DFT results

Compound; Symmetry; Case; Theory; Remark; Result
rhombohedral InGaO3; R-3; -; PBEsol; -; "orientationally averaged electronic relative permittivity εr,∞ 4.776; n∞ (orientational average) 2.185"
hexagonal NbHfTe4; P-6m2; -; rev-vdW-DF2; -; near-Fermi-level density of states (DOS, window half-width ≈ 0.4 eV) 0.647 states/eV per atom
ScTaB2; Pmn21; (100) surface, 9.4 Å film; PBEsol; -; near-Fermi-level density of states (DOS, window half-width ≈ 0.2 eV) 0.548 states/eV per atom
trigonal Ge3SSeTe; P3m1; (11-20) surface, 9.9 Å slab; PBE; -; E_vac − E_VBM 4.62 eV
SnSi3C4; P-43m; -; GW (G0W0 from PBE); -; calculated bandgap 2.34 eV
tetragonal Ga2AlPAs2; I-4m2; (100) surface, 5.9 Å slab; PET-OMat-S (machine-learned potential); -; surface formation energy 0.70 J m-2
hexagonal WN (tungsten mononitride); P63mc; (10-10) surface, 10.0 Å slab; PBEsol; -; surface formation energy 1.38 J m-2
BiSbSeTe2; P2/m; -; PBE+D3(BJ); -; formation energy per atom -0.25 eV/atom
HfTaC2; R-3m; -; r2SCAN+rVV10; -; near-Fermi-level density of states (DOS, window half-width ≈ 0.4 eV) 0.247 states/eV per atom
monoclinic AlNi; C2/m; -; MACE-MPA-0 (machine-learned potential); -; ΔH_mix from the Fm-3m end members Al and Ni -478.1 meV/atom
CuPt-ordered In2PAs; -; (11-20) surface, 4.2 Å slab; r²SCAN; -; calculated bandgap 1.98 eV
rhombohedral Cd2AsCl; R3m; (11-20) surface, 8.8 Å slab; PBE+D3(BJ); -; calculated bandgap 0.93 eV
ZnAg3; P63/mmc; (0001) surface, 4.6 Å film; WC; doubtful; near-Fermi-level density of states (DOS, window half-width ≈ 0.2 eV) 0.406 states/eV per atom
NbO2; C2/m; (100) surface, 18.5 Å film; PBE; -; "mean NN distance 1.930 Å; height difference between the highest and lowest nuclei in the film 18.14 Å; shortest interatomic distance d_min 1.790 Å"
orthorhombic HfTiCSi; Pmn21; (100) surface, 9.1 Å slab; PBEsol; -; calculated bandgap 0.00 eV
YTiGe; P4/nmm; neutral Y vacancy, 24-atom cell, from the pure elements; PBEsol; -; E_form 3.65 eV